Calculations on Li2FeCl4 (Cmmm) with r2SCAN+rVV10 yield a splitting of the conduction edge between the spins of 0.00 eV. Calculations on Ir1 Ni1 O6 Sr2 (#14) with r²SCAN yield a splitting of the conduction edge between the spins of 2.40 eV. With r²SCAN, we obtain for Cr1 Cs2 I4 (#123) a splitting of the conduction edge between the spins of 0.00 eV. With r2SCAN+rVV10, we obtain for Mn1 S6 Ti2 (#164) a splitting of the conduction edge between the spins of 0.00 eV. Calculations on Cr1 Lu1 Se3 (#63) with r²SCAN yield a splitting of the conduction edge between the spins of 0.17 eV. With r2SCAN+rVV10, we obtain for Cr1 Cs1 F3 (#152) a splitting of the conduction edge between the spins of 1.80 eV.